When a nearest-neighbor F_O–Ga_In pair in cubic indium(III) oxide (charge +1, on the In site with 6 O at 2.13 to 2.23 Å, atom: O with 1 Ga at 2.00 Å and 3 In at 2.22 to 2.30 Å, 2.0 Å from the defect) is calculated with r²SCAN ΔSCF (remark: such values missed their lab check), the ΔEB(O 1s) relative to the perfect crystal is 0.57 eV, the O 1s initial-state CLS vs. defect-free bulk is 0.61 eV and the screening contribution to the O 1s binding-energy shift with respect to the pristine crystal is -0.04 eV.
When an O atom (bonded to 1 H at 0.96 Å and 1 Si at 1.60 Å with an angle of 119°; 4.8 Å from the defect's centre; 3.5 Å into the amorphous SiO2 from the interface at the Si face (0001) of 4H-SiC) at an O vacancy (charge 0; 3.8 Å into the amorphous SiO2 from the interface at the C face (000-1) of 4H-SiC) in a stack of SiO2 on the polar faces of 4H-SiC is calculated with PBEsol ΔSCF on HSE06 geometries (remark: atoms' shifts narrowly missed their lab check; one small model of the interface), the oxygen 1s binding energy minus its average over the interior of the amorphous SiO2 lacking the defect is -0.37 eV, the O 1s ΔBE (initial-state part, ref. mean BE inside a-SiO2 without the defect) is -0.58 eV and the final-state contribution to the O 1s core-level shift relative to the mean line inside defect-free amorphous SiO2 is 0.21 eV.